GGA-PBEsol predicts that Ga₃Y₅N₈ in C222 (on the lattice of Sc5Ga3N8) has an onset of strong absorption (10 per μm) of 2.100 eV, a reflectance at 589 nm of 28.83 %, a refractive index at 589 nm of 3.244, an extinction coefficient at 589 nm of 0.471, a refractive index at 193 nm of 2.633 and an extinction coefficient at 193 nm of 1.318.

r²SCAN predicts that Ba₂NaO₆At in Fm3̄m (-1.2% uniaxial strain along [001]) has an energy relative to the unstrained cell of 1.090 meV/atom and a uniaxial stress, positive in tension of -1.711 GPa.

HSE predicts that Ga₂BaSe₄ in Cccm (+2.25% biaxial strain in the (010) plane, other dimensions held) has a theoretical band gap of 2.86 eV.

r²SCAN predicts that Hf₃Y₄ in I4/mmm (+1% biaxial strain in the (001) plane) has an energy relative to the unstrained cell of 1.262 meV/atom and a mean in-plane stress, positive in tension of 0.647 GPa.

GGA-PBEsol predicts that Ga₂InZnBa in Imm2 (remark: without LO-TO splitting) has a highest zone-center phonon frequency of 191 cm-1.

DFT-LDA predicts that LiIO3 in P63 (+1% uniaxial strain along [0001]) has a hole mass (harmonic mean over directions) of 5.938 m_e, an energy relative to the unstrained cell of 0.235 meV/atom and a uniaxial stress, positive in tension of 0.642 GPa.

HSE06@PBE gives Pt₃Rb₂S₄ in Fmmm (-3% biaxial strain in the (001) plane) a theoretical smallest direct gap of 2.454 eV.

PBEsol+DMFT gives Ba3Mn2FeO9 in P3m1 a largest lasting moment of a d shell in the paramagnet of 3.794 μB and a largest instantaneous moment of a d shell of 3.947 μB.

r²SCAN gives TeSe3O8 in C2 a hole mass (harmonic mean over directions) of 2.304 m_e.

HSE gives LiPt₅ in P4/mmm a density of states within about 0.2 eV of the Fermi level of 0.855 states/eV per atom, a shear modulus (Hill average) of 52.10 GPa, a Young's modulus (Hill average) of 138.6 GPa, an elastic constant C11 of 291.6 GPa, an elastic constant C12 of 106.6 GPa and an elastic constant C13 of 115.2 GPa.

SevenNet-0 (machine-learned potential) gives CoFe7B4 in Amm2 (at 12 GPa) a volume of 8.5 Å³/atom.

r2SCAN+rVV10 predicts that GaNi₅P in P4/mmm has a formation energy of -0.46 eV/atom.